{"formula": "low quartz (SiO2)", "case": "Y substituting for Si, charge +1, spin 1, about C1 symmetry, nucleus: O with 1 Si at 1.66 Å, with the most spin", "xc": "HSE06 hybrid DFT", "remark": "a lower, rearranged state exists", "isotropic ¹⁷O hyperfine coupling a [MHz]": -26.3, "axial ¹⁷O hyperfine coupling b (A∥ = a + 2b) [MHz]": -66.6, "quadrupole coupling eQVzz/h of ¹⁷O [MHz]": -15.2, "field-gradient asymmetry η": 0.53, "net spin on the atom (in its Voronoi cell) [electrons]": 0.935, "net s spin on the atom (in its PAW sphere) [electrons]": 0.013}
{"formula": "monoclinic HfO2", "sg": "P21/c", "case": "interstitial O next to interstitial O, charge -1, spin 1/2, about C1 symmetry, nucleus: O with 1 O at 2.01 Å and 3 Hf at 2.08 to 2.25 Å, 2.01 Å from the atom with the most spin", "xc": "PBEsol on HSE06 geometries", "remark": "this charge is never the stable one", "isotropic ¹⁷O hyperfine coupling a [MHz]": -34.4, "axial ¹⁷O hyperfine coupling b (A∥ = a + 2b) [MHz]": -63.8, "quadrupole coupling eQVzz/h of ¹⁷O [MHz]": -3.96, "net spin on the atom (in its Voronoi cell) [electrons]": 0.395}